First-principles data

Task: estimate the r2SCAN+D3(BJ) result for CuBrCl in P2/m (remark: doubtful).
Answer: volume per atom 23.4 A^3/atom

Task: estimate the rSCAN result for cubic HfRuRhIn in F-43m.
Answer: density of electronic states g(E) within roughly 0.2 eV on either side of the Fermi level 0.118 states/eV per atom